Computed values

With DFT-PBE, we obtain for a neutral Sn vacancy (site 2 of 2) in SnSi2 (tin silicide) (P3m1) (Si-rich case, periodic cell with 24 atoms) (remark: doubtful) an E_f of 3.38 eV. With DFT-r2SCAN, we obtain for a neutral Zr vacancy in Hf2ZrSe3Te3 (P3m1) (36-atom supercell, elemental reference states) (remark: doubtful: it includes the strain energy of another functional's geometry) an E_f of 5.19 eV. With SevenNet-l3i5 (machine-learned potential), we obtain for a neutral O vacancy (next to 1 O, 1 Pb and 2 Ti) in PbTi3O8 (lead titanium oxide) (Cmmm) (24-atom supercell, elemental reference states) an E_f of 1.29 eV. Calculations on a neutral Ni vacancy in pyrite-type nickel diarsenide (As-rich case, periodic cell with 24 atoms) with PET-MAD-S 1.6 (machine-learned potential) yield an E_f of 2.38 eV. With DFT-PBEsol, we obtain for a neutral Si-on-Nb antisite in Be2YNbSi2 (P-3m1) (under +2% of biaxial strain in the (0001) plane (on the ordered crystal's own axes), 24-atom cell, from the pure elements) an E_f of 3.16 eV. With SevenNet-l3i5 (machine-learned potential), we obtain for a neutral Ga antisite on the Sc site in ScInGa2O6 (scandium indium gallium oxide) (R3) (40-atom supercell, elemental reference states) an E_f of 4.18 eV. With DFT (LDA), we obtain for a neutral Al vacancy (next to 7 Al and 5 Ni) in Ni3Al5 intermetallic (C2/m) (Al-rich case, periodic cell with 32 atoms) (remark: doubtful: it includes the strain energy of another functional's geometry) an E_f of 1.46 eV. Calculations on a neutral Hf vacancy in HfZrO4 (Pmmn) (48-atom cell, from the pure elements) with DFT-PBE (remark: doubtful: it includes the strain energy of another functional's geometry) yield an E_f of 17.11 eV. Calculations on a neutral Sb vacancy in ScPdSb (scandium palladium antimonide) (Imm2) (+0.75% biaxial epitaxial strain on (110) (ordered-phase indexing), 24-atom simulation cell, elemental phases as reference) with DFT (LDA) (remark: doubtful: it includes the strain energy of another functional's geometry) yield an E_f of 4.66 eV. With DFT-PBE, we obtain for a neutral Ta antisite on the Hf site in HfTaSi (hafnium tantalum silicide) (Pnma) (24-atom supercell, elemental reference states) (remark: doubtful: it includes the strain energy of another functional's geometry) an E_f of 0.27 eV. Calculations on a neutral B vacancy (next to 5 B and 1 C) in rhombohedral boron carbide (C-rich case, periodic cell with 30 atoms) with DFT-r2SCAN (remark: doubtful: it includes the strain energy of another functional's geometry) yield an E_f of 4.39 eV. With MACE-MPA-0 (machine-learned potential), we obtain for a neutral In-on-Ga antisite (next to 3 As and 1 P) in In2GaPAs2 (P1) (24-atom cell, from the pure elements) an E_f of 0.25 eV. Calculations on a neutral S vacancy in B1 lead sulfide (Pb-rich case, periodic cell with 32 atoms) with DFT-PBEsol yield an E_f of 0.97 eV. Calculations on a neutral Si vacancy (next to 2 Mo, 5 Si and 3 W) in W2MoSi6 (C2/m) (27-atom cell, from the pure elements) with PET-OMat-S (machine-learned potential) yield an E_f of 2.25 eV. With r2SCAN+rVV10, we obtain for a neutral vanadium antisite on the Zr site in MgCu2-type ZrV2 (V-rich case, periodic cell with 24 atoms) an E_f of 0.59 eV. With SCAN, we obtain for a neutral Al interstitial in AlCl3 (R-3c) (32-atom cell, Cl-rich) (remark: doubtful: it includes the strain energy of another functional's geometry) an E_f of 9.91 eV. With DFT-PBEsol, we obtain for a neutral Zn vacancy in zincochromite (zinc chromite) (28-atom supercell, elemental reference states) (remark: not the ground state) an E_f of 2.11 eV. Calculations on a neutral interstitial Cu atom in sodium chloride (Na-rich case, periodic cell with 32 atoms) with DFT-r2SCAN (remark: doubtful: it includes the strain energy of another functional's geometry) yield an E_f of 4.70 eV. Calculations on a neutral S antisite on the Te site (site 2 of 4) in Mg2Hg3STe4 (Cm) (30-atom supercell, elemental reference states) with MACE-MPA-0 (machine-learned potential) yield an E_f of -0.05 eV. With DFT-r2SCAN, we obtain for a neutral As vacancy (site 2 of 4) in Ga2Al5As7 (P1) (28-atom cell, from the pure elements) (remark: doubtful: it includes the strain energy of another functional's geometry) an E_f of 4.47 eV. Calculations on a neutral O vacancy (next to 3 Mg and 3 Zn) in Mg2ZnO3 (magnesium zinc oxide) (P-3m1) (biaxial ε∥ = +1.2% in (0001) ({111} in cubic indices), 24 atoms/cell, μi from the pure elements) with MACE-MPA-0 (machine-learned potential) yield an E_f of 5.66 eV. Calculations on a neutral Al vacancy (site 4 of 4) in GaAl4P4As (Cm) (30-atom supercell, elemental reference states) with PBEsol+D3(BJ) (remark: doubtful: it includes the strain energy of another functional's geometry) yield an E_f of 5.10 eV. With DFT-PBEsol, we obtain for a neutral Al vacancy in ThAl4C4 (thorium aluminum carbide) (I4/m) (27-atom supercell, elemental reference states) an E_f of 5.97 eV. With r2SCAN+rVV10, we obtain for a neutral Zn vacancy (site 4 of 6) in ordered ZnS0.5Se0.5 (P3m1) (48-atom supercell, elemental reference states) (remark: doubtful) an E_f of 4.04 eV. With optB88-vdW, we obtain for a neutral interstitial O atom in Ge3Si2C (P3m1) (24-atom supercell, elemental reference states) (remark: doubtful: it includes the strain energy of another functional's geometry) an E_f of -3.16 eV. Calculations on a neutral N interstitial in Ta3NbTi2C6 (Pm) (24-atom cell, from the pure elements) with DFT-PBE yield an E_f of 3.90 eV. Calculations on a neutral Si-on-Hf antisite (site 2 of 2) in Hf2GeSiO8 (I-4) (24-atom cell, from the pure elements) with DFT-r2SCAN (remark: doubtful: it includes the strain energy of another functional's geometry) yield an E_f of 7.58 eV. With r2SCAN+rVV10, we obtain for a neutral In vacancy (4-fold site) in InGaO3 (indium gallium oxide) (Cm) (30-atom supercell, elemental reference states) (remark: doubtful: it includes the strain energy of another functional's geometry) an E_f of 8.26 eV. Calculations on a neutral Cr vacancy in CaCrF4 (calcium chromium fluoride) (I4/mcm) (24-atom supercell, elemental reference states) with BLYP (remark: doubtful: it includes the strain energy of another functional's geometry) yield an E_f of 1.41 eV. With DFT-PBEsol, we obtain for a neutral interstitial F atom in Ge2BiSbTe5 (Cm) (36-atom supercell, elemental reference states) an E_f of -1.41 eV. Calculations on a neutral Mg self-interstitial in MgCdZn2O4 (magnesium cadmium zinc oxide) (Pm) (32-atom supercell, elemental reference states) with DFT-PBEsol yield an E_f of -1.34 eV. Calculations on a neutral Nb vacancy in delta′-NbN (P63/mmc) (36-atom cell, Nb-rich) with SevenNet-0 (machine-learned potential) yield an E_f of 0.39 eV.